We ran PBEsol on HSE06 bands+SOC on yttrium scandium aluminum nitride (YSc2AlN4) [Cmmm, orthorhombic] (+2.4% (010) biaxial strain) (remark: doubtful) and found that its directionally averaged electron mobility at 300 K is 445.9 cm²/(V s), its mean μ_e in the strained plane at 300 K is 578.1 cm²/(V s) and its electron drift mobility at 300 K, perpendicular to the strain plane is 181.7 cm²/(V s).
We ran PBEsol on dihafnium silicide (Hf2Si) [I4/mcm, tetragonal] (under uniaxial strain of -2% in the [110] direction) and found that its volume per atom is 18.0 A^3/atom.
We ran r²SCAN+rVV10 on intermetallic PtAg2Cu3 [P2/m, monoclinic] and found that its volume per atom is 13.8 A^3/atom.
When ordered Sc0.75Ga0.25N [I4/mmm, tetragonal] is calculated with HSE06, the density ρ is 4.967 g/cm³, the average nearest-neighbor distance ⟨d_NN⟩ is 2.193 Å, the unit-cell edge length a is 4.449 Å, the c is 8.802 Å and the average distance from the Ga site to its 6 nearest neighbors is 2.207 Å.